Simulation summary

compound & system & method & remark & length of the shortest tungsten–chlorine bond [angstrom] & d$_{max}$(W–Cl) [angstrom] & length of the W–S bond [angstrom] & r(W_ads–O_surf) [angstrom] & height h above the top non-H atom of the adsorbate-free slab [angstrom] \\
\hline
hydroxylated α-cristobalite SiO$_2$(101) (single silanols, 4.9 OH/nm²) & W atom (in Cl3HSW; bonded to 3 Cl and S, and to O of the surface) of the adsorbed product of the step O-WCl4* + H2S → O-WCl3(SH)* + HCl (earlier: WCl5 binds at O-H and loses Cl as HCl), areal coverage of 0.61 per square nanometer & r²SCAN+rVV10 & the product may have lower forms & 2.26 & 2.39 & 2.28 & 1.81 & 1.4 \\